Simulation summary

Crystal; System; Method; Remark; Stable defect charge at E_F − E_V = 0, with E_V that of GaN [e]; Stable defect charge state at E_F = E_C of GaN [e]
near-interface N vacancy complexed with 2 H atoms for Si3N4 on the polar faces of GaN; N-face GaN(000-1)/Si3N4, interface no. 2, 6.0 Å on the GaN side; HISS; "one site in one model; shallow levels aren't counted; its depth differs with its charge"; 3; -1
Ga_Si near the SiO2/GaN polar-face interfaces; 2.0 Å inside the a-SiO2 layer, measured from interface 1 with the Ga-face (0001) of GaN, site bonded to 4 O atoms; HSE06; "one site in one model; shallow levels aren't counted"; 1; -1